an isolated pair of neutral Sr and Rh atoms, lowest electronic state found, head-on collision, by centre-of-mass energy
functional: scalar-relativistic ωB97M-V
remark: not checked against measurements
apsis of the collision at 1 eV: 1.811 Å
apsis of the collision at 3 eV: 1.719 Å
apsis of the collision at 10 eV: 1.562 Å
apsis of the collision at 30 eV: 1.369 Å
apsis of the collision at 100 eV: 1.127 Å
apsis of the collision at 300 eV: 0.907 Å

Zr + Ba system (two neutral atoms in free space), lowest-lying state found, central collision (b = 0), energy in the centre-of-mass frame
functional: scalar-relativistic CCSD(T)
remark: not checked against measurements
apsis of the collision at 3 eV: 2.094 Å
apsis of the collision at 10 eV: 1.852 Å
apsis of the collision at 30 eV: 1.581 Å
apsis of the collision at 100 eV: 1.269 Å
apsis of the collision at 300 eV: 0.982 Å
apsis of the collision at 1000 eV: 0.710 Å

Ga + Ir system (two neutral atoms in free space), lowest-lying state found, central collision (b = 0), energy in the centre-of-mass frame
functional: scalar-relativistic LDA
remark: not checked against measurements; lacks spin-orbit coupling, which matters here
apsis of the collision at 1 eV: 1.719 Å
apsis of the collision at 3 eV: 1.664 Å
apsis of the collision at 10 eV: 1.537 Å
apsis of the collision at 30 eV: 1.355 Å
apsis of the collision at 100 eV: 1.114 Å

He + Te system (two neutral atoms in free space), lowest-lying state found, central collision (b = 0), energy in the centre-of-mass frame
functional: scalar-relativistic LDA
remark: not checked against measurements
apsis of the collision at 1 eV: 1.802 Å
apsis of the collision at 3 eV: 1.422 Å
apsis of the collision at 10 eV: 1.157 Å
apsis of the collision at 30 eV: 0.929 Å
apsis of the collision at 100 eV: 0.680 Å
apsis of the collision at 300 eV: 0.4642 Å